We ran PBEsol on HSE06 geometries on a Na-on-Ga substitution in monoclinic Ga2O3 (charge -1, spin 1/2, on the Ga site with 6 O at a mean 2.00 Å, about C1 symmetry, nucleus: Ga with 4 O at 1.81 to 1.90 Å, 1.9 Å from the atom with the most spin) (remark: the isotropic part lacks core polarization) and found that its isotropic hf interaction constant a of ⁶⁹Ga is -63.9 MHz and its dipolar hyperfine coupling T(⁶⁹Ga) (A∥ = A_iso + 2T) is -1.68 MHz.
We ran DD-PBE0 on HSE06 geometries on interstitial Ni in wurtzite GaN [P63mc] (charge +1, spin 1/2, about Cs symmetry, nucleus: Ga with 4 N at 1.94 to 1.95 Å, 3.92 Å from the atom with the most spin, mean of 2 alike) (remark: the isotropic part lacks core polarization) and found that its isotropic hf interaction constant a of ⁶⁹Ga is 57.2 MHz and its dipolar hyperfine coupling T(⁶⁹Ga) (A∥ = A_iso + 2T) is 4.63 MHz.